Simulation summary

PBE run on Zr3HfO8 (P-4m2, no. 115) (remark: doubtful) finished: hole mass (harmonic mean over directions) = 1.623 m_e
PBEsol run on In3AlO6 (R3, no. 146) finished: hole mass (harmonic mean over directions) = 2.850 m_e
PBEsol run on BaAl2B2O7 (R32, no. 155), +1.5% (0001) biaxial strain (remark: doubtful) finished: hole mass (harmonic mean over directions) = 4.137 m_e
PBEsol run on ScInN2 (C2/m, no. 12), -1% (001) biaxial strain finished: hole mass (harmonic mean over directions) = 0.538 m_e, energy relative to the unstrained cell = 2.984 meV/atom, mean in-plane stress, positive in tension = -3.897 GPa
PBE run on cubic perovskite CaHfO3 (Pm-3m, no. 221), at 8 GPa (remark: doubtful) finished: hole mass (harmonic mean over directions) = 1.266 m_e
PBEsol run on double perovskite Rb2AgSbCl6, biaxially strained by +2.4% in the (111) plane, cell otherwise fixed finished: hole mass (harmonic mean over directions) = 0.383 m_e, energy relative to the unstrained cell = 5.255 meV/atom, mean in-plane stress, positive in tension = 1.403 GPa
PBE run on La2LuAl3O9 (P-3m1) finished: hole mass (harmonic mean over directions) = 0.863 m_e
PBEsol run on YGaN2 (P3m1, no. 156), with the lattice vectors of InGaN2 finished: hole mass (harmonic mean over directions) = 1.425 m_e
PBEsol run on α-alane (AlH3), +1% [0001] uniaxial strain (remark: doubtful) finished: hole mass (harmonic mean over directions) = 2.526 m_e
PBEsol run on MoCrO6 (Amm2, no. 38), +1.2% (001) biaxial strain finished: hole mass (harmonic mean over directions) = 1.503 m_e, energy relative to the unstrained cell = 2.019 meV/atom, mean in-plane stress, positive in tension = 2.203 GPa
WC run on Ga6AlP4As3 (R3m) finished: hole mass (harmonic mean over directions) = 0.178 m_e
PBE run on low-temperature Li3AsO4 finished: hole mass (harmonic mean over directions) = 2.977 m_e
GLLB-SC run on InScO3 (P3m1, no. 156), biaxially strained by +2.4% in the (11-20) plane, cell otherwise fixed (remark: doubtful) finished: hole mass (harmonic mean over directions) = 1.536 m_e
PBE run on HfZrC2O8 (I-4m2), at 1.5 GPa (remark: doubtful: the k-points may have missed a band edge, or a crossing of bands) finished: hole mass (harmonic mean over directions) = 2.140 m_e
PBE run on Li4AgF5 (C2/m, no. 12), -1.5% (001) biaxial strain (remark: doubtful) finished: hole mass (harmonic mean over directions) = 8.236 m_e
LDA run on LiGaO2 (P4/mmm, no. 123) finished: hole mass (harmonic mean over directions) = 1.125 m_e